First-principles data

InGaZnO4 in the amorphous state, In atom (bonded to 5 O at 2.04 to 2.60 Å), defect-free, quenched sample 7 | LAK on r2SCAN geometries (remark: such values missed their lab check, which had only other elements; a learned potential made the glass) | quadrupole coupling C_Q of ¹¹⁵In -287 MHz